Calculated properties

According to GAM, Sn substituting for Co in Sr2CoNbO6 (Fm-3m) (1 in 4) has a largest local spin magnetic moment μ_spin of 2.831 μ_B.

According to DFT-HSE06, a (11-20) film of WMoGe2 (about 10 Å thick, with Si for the outermost Ge) has a workfunction of 4.21 eV.

According to PET-OMat-S (machine-learned potential), Y4RuCu3 (P4/mmm) has an E_form of -0.29 eV atom⁻¹.

According to DFT-HSE06, a neutral Ti vacancy in TiGeO4 (I41md) (48-atom cell) has a calculated largest eigenvalue gap in the neighborhood of the Fermi level of 1.364 eV, a calculated energy gap between occupied and unoccupied states of 0.060 eV and a largest local spin magnetic moment μ_spin of 0.821 μ_B.

At the rSCAN level, O-site N in cubic cadmium peroxide (site fraction 1/16) (remark: doubtful: it includes the strain energy of another functional's geometry) shows a ΔE_sub of 2.72 eV.

According to DFT-HSE06, Ti-site Na (site 3 of 3) in Ti5Al2C3 MAX phase (site fraction 1/20) has an electronic DOS in a window of about ±0.4 eV centered on the Fermi energy of 0.298 states/eV per atom.

At the DFT-HSE06 level, K2HgTe2 (110) (C2/m) (slab thickness = 14.6 Å) shows a conduction band minimum below the vacuum level of 1.42 eV.

According to AM05, a neutral vacant Sb site (site 2 of 2) in InAl3As2Sb2 (R3m) (pure-element reservoirs, 32-atom supercell) (remark: doubtful: it includes the strain energy of another functional's geometry) has a formation energy E_f of 3.32 eV.

According to DFT-PBEsol, Ta4Nb3 (0001) (R-3m) (slab thickness = 13.2 Å) has a calculated VBM–CBM gap of 0.00 eV.

According to DFT-r2SCAN, MgY2CoC (P4/mmm) has a cell parameter a of 5.083 angstrom and a lattice parameter c of 3.650 angstrom.

At the DFT-r2SCAN level, a (0001) film of Fe (about 8 Å thick) shows a net magnetization of 2.70 μ_B/atom.

According to DFT-r2SCAN, Ni-site Al (site 5 of 5) in CoNi5 (Amm2) (site fraction 1/30) has an electronic DOS in a window of about ±0.4 eV centered on the Fermi energy of 1.172 states/eV per atom, an electron spin polarization in an energy window around E_F of -73.40 % and a largest local spin magnetic moment μ_spin of 2.050 μ_B.

At the r2SCAN+D3(BJ) level, Cl-site Se in Sb4O5Cl2 (P2_1/c) (site fraction 1/8) shows a total spin moment m_s of the cell of 1 μ_B and a largest local spin magnetic moment μ_spin of 0.430 μ_B.

According to DFT-r2SCAN, Ba2AgZn3Sb4 (P-4m2) (remark: doubtful) has an electronic DOS in a window of about ±0.4 eV centered on the Fermi energy of 0.258 states/eV per atom.

At the r2SCAN+rVV10 level, HfNbTi3C5 (R3m) shows an electronic DOS in a window of about ±0.4 eV centered on the Fermi energy of 0.206 states/eV per atom.

According to DFT-PBEsol, Ti2RuNiSb2 (110) (I-42d) (slab thickness = 6.3 Å) has a surface formation energy of 1.81 J/m^2.